Compound, Space group, Theory, Hole effective mass along the b axis [m_e], m_h* (7° from c) [m_e], Hole effective mass m_h* at 7° from the (100) normal [m_e]
NaLa2TaO6, P21/c, DFT-r2SCAN, 3.2, 5.1, 7.5